First-principles data

* diamond cubic Si (Fd-3m), (001) surface, 5.4 Å film, hydrogen-capped: PBE (remark: doubtful: it includes the strain energy of another functional's geometry) surface energy relative to the bulk and H2 molecules 0.454 J/m²
* wurtzite Si0.5Ge0.5 (P6_3mc), (11-20) facet, H-terminated 7.9 Å slab: PBE surface energy relative to the bulk and H2 molecules 0.225 J/m²
* 3C-silicon carbide (F-43m), (1 1 0) facet, H-terminated 15.4 Å slab: AM05 (remark: doubtful: it includes the strain energy of another functional's geometry) surface energy relative to the bulk and H2 molecules -0.022 J/m²
* hexagonal-diamond germanium, (11-20) facet, H-terminated 6.0 Å slab: PBEsol surface energy relative to the bulk and H2 molecules 0.360 J/m²